First-principles data

Calculations on Mg14FeCrO16 (Pmmm) with r2SCAN+U and HSE06 yield a ν of the strongest IR band of 404 cm⁻¹, an integrated intensity of the strongest infrared absorption band of 5605 km/mol, a sum of infrared (IR) band intensities of 19372 km/mol and a frequency of the highest polar LO mode of 711 cm⁻¹.

Calculations on Cu2Al2TeS3 (C2) with r2SCAN yield a formation energy per atom of -0.8 eV atom⁻¹.

With r2SCAN, we obtain for ScGaO3 (P6_3/mmc) a frequency of the highest polar LO mode of 720 cm⁻¹.

With r2SCAN+SOC, we obtain for hole carriers in Ba2Al2O5 (Imma) a Seebeck coefficient at 900 K and a carrier concentration of 1e+18 cm⁻³ of 817 μV K⁻¹, a Seebeck coefficient at 900 K and a carrier concentration of 1e+19 cm⁻³ of 619 μV K⁻¹, a Seebeck coefficient at 900 K and a carrier concentration of 1e+20 cm⁻³ of 421 μV K⁻¹ and a Seebeck coefficient at 900 K and a carrier concentration of 1e+21 cm⁻³ of 227 μV K⁻¹.

With r2SCAN+U, we obtain for Mg2Mn2Ta2O9 (P-3c1) a Mg RMS displacement per axis at 0 K of 0.050 Å, a Mn RMS displacement per axis at 0 K of 0.043 Å, a Ta RMS displacement per axis at 0 K of 0.028 Å and an O RMS displacement per axis at 0 K of 0.054 Å.

With r2SCAN+rVV10 and r2SCAN, we obtain for SrCaZnAs2 (Cmc2_1) a max. thickness-shear k² of 18.2 %, a highest e_31,f under substrate clamping of 1.37 C/m2 and a highest figure of merit for piezoelectric energy harvesting of 11.0 GPa.

With r2SCAN+SOC, we obtain for holes in InAsSe3 (Cmc21) (remark: The undoped crystal's own electrons and holes change the coefficient by 10 μV/K or more up to 10¹⁸ per cm³ at 900 K, and the second set's often at heavier doping and lower temperature too. Those values hang on the gap, and on giving electrons and holes the same relaxation time. r2SCAN usually makes a gap too narrow. HSE06 gives these bands a gap of 1.12 eV) a Seebeck coefficient at 900 K and a carrier concentration of 1e+18 cm⁻³ of 403 μV K⁻¹, a Seebeck coefficient at 900 K and a carrier concentration of 1e+19 cm⁻³ of 508 μV K⁻¹, a Seebeck coefficient at 900 K and a carrier concentration of 1e+20 cm⁻³ of 317 μV K⁻¹ and a Seebeck coefficient at 900 K and a carrier concentration of 1e+21 cm⁻³ of 133 μV K⁻¹.

With r2SCAN+SOC, we obtain for hole carriers in filled skutterudite ThFe4P12 (remark: The undoped crystal's own electrons and holes change the coefficient by 10 μV/K or more up to 10¹⁸ per cm³ at 900 K, and the second set's often at heavier doping and lower temperature too. Those values hang on the gap, and on giving electrons and holes the same relaxation time. r2SCAN usually makes a gap too narrow. HSE06 gives these bands a gap of 1.05 eV) a peak τ-scaled power factor σS²/τ at 300 K under the constraint abs(S) ≥ 100 μV K⁻¹ of 2.2 ×10¹⁰ W/(m K² s) and a peak τ-scaled power factor σS²/τ at 600 K under the constraint abs(S) ≥ 100 μV K⁻¹ of 7.1 ×10¹⁰ W/(m K² s).